Computed values

Crystal  Symmetry  System  Functional  Result
Hf2ZrGa3  Cmmm, no. 65  -  PBEsol  density of electronic states g(E) within roughly 0.2 eV on either side of the Fermi level 0.653 states/eV per atom
MoIr  Cmmm, no. 65  -  optB86b-vdW  density of electronic states g(E) within roughly 0.2 eV on either side of the Fermi level 0.831 states/eV per atom; Fermi-surface average of vF 4.014 10⁵ m/s
Hf3NbRh2  P4/mmm  -  LDA  density of electronic states g(E) within roughly 0.2 eV on either side of the Fermi level 0.702 states/eV per atom
V4MoAl  P4/mmm, no. 123  -  LDA  density of electronic states g(E) within roughly 0.2 eV on either side of the Fermi level 0.774 states/eV per atom
Pt4Sn  I4/m, no. 87  -  LDA  density of electronic states g(E) within roughly 0.2 eV on either side of the Fermi level 0.724 states/eV per atom
TiNbPt6  P4/mmm  on the lattice of TiNbRu6  LDA  density of electronic states g(E) within roughly 0.2 eV on either side of the Fermi level 1.027 states/eV per atom
BaCuZn3  I4mm, no. 107  using the BaPtZn3 cell parameters  vdW-DF  density of electronic states g(E) within roughly 0.2 eV on either side of the Fermi level 0.603 states/eV per atom
AuBiOS  Cmme, no. 67  -  WC  density of electronic states g(E) within roughly 0.2 eV on either side of the Fermi level 0.043 states/eV per atom
Nb2C  P-3m1, no. 164  under uniaxial strain of -1.2% in the [0001] direction  WC  density of electronic states g(E) within roughly 0.2 eV on either side of the Fermi level 0.492 states/eV per atom; Fermi-surface average of vF 3.010 10⁵ m/s
CdCuSb2  Amm2, no. 38  using the AuCuSb2 cell parameters  HSE06  density of electronic states g(E) within roughly 0.2 eV on either side of the Fermi level 0.267 states/eV per atom; Fermi-surface average of vF 12.29 10⁵ m/s
ZrVAs2  P6_3mc, no. 186  using the ZrTiAs2 cell parameters  TM  density of electronic states g(E) within roughly 0.2 eV on either side of the Fermi level 0.840 states/eV per atom; spin polarization around the Fermi energy 52.48 %; largest local spin magnetic moment μ_spin 1.640 μB
Ba2CoAgC  P4/mmm, no. 123  -  BLYP  density of electronic states g(E) within roughly 0.2 eV on either side of the Fermi level 0.627 states/eV per atom
Sc2CSb  P6_3/mmc, no. 194  -  r2SCAN+SOC  density of electronic states g(E) within roughly 0.2 eV on either side of the Fermi level 0.286 states/eV per atom
Ba2Zn2SiAl  P-6m2, no. 187  -  PBEsol  density of electronic states g(E) within roughly 0.2 eV on either side of the Fermi level 0.596 states/eV per atom; modulus of rigidity (Hill average) 21.48 GPa; Young's modulus E in the Hill approximation 55.02 GPa; c11 74.27 GPa; c12 36.14 GPa; c13 22.47 GPa
MoCu2  Fd-3m, no. 227  using the MoNi2 cell parameters  WC  density of electronic states g(E) within roughly 0.2 eV on either side of the Fermi level 0.794 states/eV per atom
Ta2ZrMoP4  P3m1, no. 156  -  r²SCAN  density of electronic states g(E) within roughly 0.2 eV on either side of the Fermi level 0.278 states/eV per atom